Computed values

crystal & symmetry & method & result \\
\hline
lithium nitrate (LiNO3) & P4_332, no. 212 & derived from DFT (r2SCAN) & r2SCAN mean-field band gap underlying one-shot GW 4.40 eV \\
BaZrN2 & P4/nmm & r2SCAN & E_form -1.53 eV atom⁻¹ \\
CuPtSc2O6 & C2/m, no. 12 & r2SCAN & E_form -2.27 eV atom⁻¹ \\
Li8TiAl7Si8 & F-43m, no. 216 & r2SCAN & E_form -0.22 eV atom⁻¹ \\
CuBS2 & Pna2_1, no. 33 & r2SCAN & ρ 4.07 g/cm3; signed distance to the hull of all other phases (positive above) -12 meV per atom; cohesion energy 4.44 eV atom⁻¹ \\
Cr3Co6NiH10 & C2/m, no. 12 & r2SCAN & bulk modulus B0 142 GPa \\
KLaVWO6 & R-3, no. 148 & HSE06 & theoretical band gap Eg 1.12 eV \\
MgZr2SnO6 & Pmc2_1, no. 26 & r2SCAN+rVV10 & theoretical band gap Eg 2.46 eV \\